L10 CuAu, Sn substituting for Au (Sn_Au), 1 of 16 replaced
functional: r²SCAN
mean dopant–neighbour distance over the 12 closest atoms: 2.794 Å
volumetric strain based on volume per atom: 0.843 %

V2TiBaO8 in P-3m1, Br substituting for O (Br_O) (1-fold site), 1 of 24 replaced
functional: HSE06
remark: doubtful: it includes the strain energy of another functional's geometry
substitution energy E_sub: 1.86 eV

Al2CaB2O7 in R32, Zn substituting for Al (Zn_Al), 1 of 8 replaced
functional: PBEsol+U
total magnetization of the cell: 1 μB
maximum local spin moment: 0.345 μB

Cd2MgSe3 in Cm, neutral Se vacancy defect (Vac_Se) (site 6 of 6), 24-atom supercell, elemental reference states
functional: PBEsol+D3(BJ)
remark: doubtful: it includes the strain energy of another functional's geometry
E_f: 3.28 eV

Mo3WSSe7 in Pm, Fe substituting for Mo (Fe_Mo) (site 1 of 3), 1 of 12 replaced
functional: r²SCAN
remark: doubtful: it includes the strain energy of another functional's geometry
substitution energy E_sub: 2.89 eV

LaTe2S in Cmcm, sheet, 2 layers
functional: r2SCAN+D3(BJ)
density of electronic states g(E) within roughly 0.2 eV on either side of the Fermi level: 0.160 states/eV per atom

NiCo (11-20) in P-6m2, 4.9 Å slab
functional: LDA
net magnetization: 1.22 Bohr magnetons per atom

CrY3BeS7 in P6_3, neutral Cu interstitial defect (Cu_i), 24-atom supercell, elemental reference states
functional: SevenNet-0 (machine-learned potential)
remark: not the ground state
E_f: 0.41 eV